α-quartz SiO2(10-10) with 7.6 vicinal silanols per nm², etch step (*O)Si(OH)3 + H2O(g) → *OH + Si(OH)4(g) (H2O breaking the last Si-O back bond, with a neighbouring group of the surface as the proton's relay; once the site has reacted with 2 H2O), 1.31 nm² supercell | HSE06-D3(BJ)//r2SCAN+rVV10 with a ωB97M-V cluster correction (remark: r2SCAN+rVV10 missed its lab check on barriers) | activation barrier (from the adsorbed state): 2.08 eV | transition-state energy (relative to the separated reactants): 1.32 eV | reverse barrier (from the adsorbed products): 1.57 eV
amorphous oxide of In and Zn in the atomic ratio 1:1, O atom (bonded to 3 In and 1 Zn; 2.93 Å from the defect) at an O vacancy holding two H (charge +2; as one H on metal and a hydroxyl; the missing O was bonded to 2 In and 2 Zn; nearest metals Zn at 1.9 Å, In at 2.1 Å, Zn at 2.6 Å, In at 3.0 Å and In at 3.6 Å) | HSE06 on r2SCAN geometries (remark: such values missed their lab check; a learned potential made the glass) | quadrupole coupling C_Q of ¹⁷O: -2.28 MHz
Si(100)-(2×1), with one H on each dimer atom, reaction Si-H* + Ti(C5Me5)(OMe)3 → Si-Ti(C5Me5)(OMe)2* + MeOH (ligand exchange on a hydrogen-ended surface), 1.18 nm² cell | HSE06-D3(BJ)//r2SCAN+rVV10 (remark: not checked against measurements; the saddle may be that of another motion) | activation barrier (from the adsorbed state): 1.07 eV | transition-state energy (relative to the separated reactants): 0.21 eV | reverse barrier (from the adsorbed products): 0.04 eV | overall barrier (largest rise from any state to a later one, desorption included): 1.10 eV
reaction Al(CH3CH(CH2)CH3)(EtCp)* → Al(EtCp)* + CH3CH(CH2)CH3* on Al-terminated RuAl(100) | harmonic transition-state theory on optB88-vdW//rev-vdW-DF2 (remark: the same calculation in rev-vdW-DF2 missed its lab check on barriers) | log10 of the forward rate constant in s⁻¹ (200 °C): 5.6 | log10 of the forward rate constant in s⁻¹ (300 °C): 7.2 | log10 of the forward rate constant in s⁻¹ (400 °C): 8.3 | log10 of the backward rate constant in s⁻¹ (300 °C, per site at unit coverages): 9.5
diffusion of the pair of substitutional P and a vacancy on Si sites along the (211) twin boundary in C11b MoSi2 | GGA-PBEsol (remark: not checked against measurements) | migration barrier (along [1-20]): 1.34 eV | migration barrier (along [21-5]): 1.34 eV | migration barrier in the easiest direction minus the bulk's: 0.52 eV
monoclinic ZrO2 (P2_1/c, No. 14), nickel-for-zirconium substitution, total magnetization (μB): 2 for q = -2, 1 for q = -3 | HSE | mass-weighted displacement ΔQ between the charge states (-2/-3): 7.79 amu^½ Å | largest displacement of an atom between the charge states (-2/-3): 0.94 Å
HCO(ads) on Ir(211) at a preadsorbed hfac coverage of 1.6 nm⁻², 1.82 nm² cell, hfac: hexafluoroacetylacetonate | optB88-vdW//rev-vdW-DF2 (remark: the same calculation in rev-vdW-DF2 missed its lab check on clean surfaces) | formation energy (against CH4(g), H2O(g) and H2(g)): 0.57 eV
Zr on the Hf sublattice at the (100) twin boundary of monoclinic HfO2, most stable site, charge 0, one solute atom per 1.10 nm² | r²SCAN | shortest Zr-O distance from the solute: 2.06 Å | Bader charge of the Zr solute: 2.69 e | Voronoi volume of the Zr solute: 9.4 Å³
reaction of adsorbed Co(tmeda)(CH3)Cl with adsorbed H to give adsorbed Co(tmeda)Cl and adsorbed CH4 on Co(0001), tmeda: tetramethylethylenediamine | harmonic transition-state theory on rev-vdW-DF2 (remark: this method missed its lab check on barriers; a pose with a barely broken bond is lower; the barrier may be far too high, as the path may not begin at the reactant's lowest pose; only an estimate, as no saddle converged; further bonds break past the saddle) | log10 of the backward rate constant in s⁻¹ (300 °C, per site at unit coverages): -6.9
clean h-La2O3(0001) surface, Cl atom (bonded to Si, and to La of the surface) of intact adsorbed SiMe3Cl, at a coverage of 0.83/nm² | PBEsol ΔSCF on r2SCAN+rVV10 geometries (remark: its lab check passed, but had no case like this; at best metastable, as a reacted form is lower; a little less sure, as it converged slowly) | core-level Cl 2p3/2 binding energy (from the vacuum level of the adsorbate-free surface, calibrated to one measured line): 204.71 eV
AlN (P6_3mc, No. 186), Cr replacing Al at an edge-type threading dislocation with an a-type Burgers vector, Burgers vector 1/3⟨11-20⟩, line along [0001], glide plane (1-100), core structure: 4 ring, one defect per 10.0 Å of line | r²SCAN | distance from Cr to its nearest atom (at the core, charge 0): 2.07 Å | Löwdin charge of Cr (at the core, charge 0): 1.36 e | Hirshfeld moment of Cr (at the core, charge 0): 2.85 μB | distance of its best site from the core's centre (charge 0): 0.2 Å | excess Voronoi volume of its best site in the clean core (charge 0): 8.5 %
bcc Mo Σ11 (332)[1-10] symmetric tilt grain boundary containing As, areal solute density 1/0.93 nm⁻² | r²SCAN (remark: only its sign was checked against measurements) | Rice-Wang change in the work of separation per solute atom (negative if embrittling) (solute at its most stable site on either fracture surface): -2.00 eV | change in the work of separation per area (solute at its most stable site on either fracture surface): -0.34 J/m²